Task: estimate the DD-PBE0 on HSE06 geometries result for C on N's site next to Mg on B's site in BN (F-43m) (charge +1, spin 1/2, about C1 symmetry) (remark: probably depends on the cell's size).
Answer: N↑ − N↓ summed over all B atoms -0.01 electrons, N↑ − N↓ summed over all C atoms 0.02 electrons, N↑ − N↓ summed over all Mg atoms 0.02 electrons and N↑ − N↓ summed over all N atoms 0.97 electrons